[r2SCAN meta-GGA] Ba2Pt4In3Sn (P-4m2): plasma energy = 3.99 eV, RMS Fermi velocity = 5.50 ×10⁵ m/s, resistivity–mean free path product (ρλ) = 17.9 ×10⁻¹⁶ Ω m², minimum plasma frequency = 2.49 eV, largest principal value of ωp = 4.55 eV, resistivity × MFP along the best axis = 13.7 ×10⁻¹⁶ Ω m²
[r2SCAN meta-GGA] Y2RhZn2 (C2/c): plasma energy = 2.88 eV, RMS Fermi velocity = 2.89 ×10⁵ m/s, resistivity–mean free path product (ρλ) = 19.0 ×10⁻¹⁶ Ω m², minimum plasma frequency = 2.19 eV, largest principal value of ωp = 3.33 eV, resistivity × MFP along the best axis = 15.1 ×10⁻¹⁶ Ω m²
[r²SCAN+rVV10] Cu1 Rb1 Sc1 Se3 (Cmcm): plasma energy = 2.01 eV, RMS Fermi velocity = 2.53 ×10⁵ m/s, resistivity–mean free path product (ρλ) = 35.2 ×10⁻¹⁶ Ω m², minimum plasma frequency = 0.70 eV, largest principal value of ωp = 2.59 eV, resistivity × MFP along the best axis = 20.8 ×10⁻¹⁶ Ω m²
[r2SCAN meta-GGA] Co2 Cr1 Ni9 (P4/mmm): plasma energy = 4.26 eV, RMS Fermi velocity = 2.61 ×10⁵ m/s, resistivity–mean free path product (ρλ) = 8.73 ×10⁻¹⁶ Ω m², minimum plasma frequency = 3.54 eV, largest principal value of ωp = 4.58 eV, resistivity × MFP along the best axis = 7.57 ×10⁻¹⁶ Ω m²
[r2SCAN meta-GGA] Eu1 H3 Li1 (Pm-3m): plasma energy = 1.07 eV, RMS Fermi velocity = 3.29 ×10⁵ m/s, resistivity–mean free path product (ρλ) = 149 ×10⁻¹⁶ Ω m², spin polarization of the current = 100 %
[r²SCAN+rVV10] Bi1 La3 N1 P1 (P2_1/m): plasma energy = 0.55 eV, RMS Fermi velocity = 3.42 ×10⁵ m/s, resistivity–mean free path product (ρλ) = 625 ×10⁻¹⁶ Ω m², minimum plasma frequency = 0.11 eV, largest principal value of ωp = 0.88 eV, resistivity × MFP along the best axis = 269 ×10⁻¹⁶ Ω m²
[r2SCAN meta-GGA] B1 Ni2 (P-1): plasma energy = 4.48 eV, RMS Fermi velocity = 3.99 ×10⁵ m/s, resistivity–mean free path product (ρλ) = 10.3 ×10⁻¹⁶ Ω m², minimum plasma frequency = 3.56 eV, largest principal value of ωp = 5.08 eV, resistivity × MFP along the best axis = 8.21 ×10⁻¹⁶ Ω m²
[r²SCAN+rVV10] Se1 Ta2 (P4/nmm): plasma energy = 2.85 eV, RMS Fermi velocity = 3.00 ×10⁵ m/s, resistivity–mean free path product (ρλ) = 20.7 ×10⁻¹⁶ Ω m², minimum plasma frequency = 2.18 eV, largest principal value of ωp = 3.13 eV, resistivity × MFP along the best axis = 17.8 ×10⁻¹⁶ Ω m²
[r2SCAN meta-GGA] Er2 In1 Ru1 (P4/mmm): plasma energy = 4.51 eV, RMS Fermi velocity = 6.91 ×10⁵ m/s, resistivity–mean free path product (ρλ) = 17.1 ×10⁻¹⁶ Ω m², minimum plasma frequency = 4.09 eV, largest principal value of ωp = 5.25 eV, resistivity × MFP along the best axis = 12.5 ×10⁻¹⁶ Ω m²
[r²SCAN+rVV10] La3 P2 Sb1 (Immm): plasma energy = 0.81 eV, RMS Fermi velocity = 3.73 ×10⁵ m/s, resistivity–mean free path product (ρλ) = 295 ×10⁻¹⁶ Ω m², minimum plasma frequency = 0.74 eV, largest principal value of ωp = 0.88 eV, resistivity × MFP along the best axis = 253 ×10⁻¹⁶ Ω m²
[r2SCAN meta-GGA] B4 Nb1 Y1 (Immm): plasma energy = 4.08 eV, RMS Fermi velocity = 7.08 ×10⁵ m/s, resistivity–mean free path product (ρλ) = 21.9 ×10⁻¹⁶ Ω m², minimum plasma frequency = 4.04 eV, largest principal value of ωp = 4.12 eV, resistivity × MFP along the best axis = 20.9 ×10⁻¹⁶ Ω m²
[r2SCAN meta-GGA] Fe4 Pt1 Ti1 (F-43m): plasma energy = 2.99 eV, RMS Fermi velocity = 1.99 ×10⁵ m/s, resistivity–mean free path product (ρλ) = 16.3 ×10⁻¹⁶ Ω m², spin polarization of the current = 55 %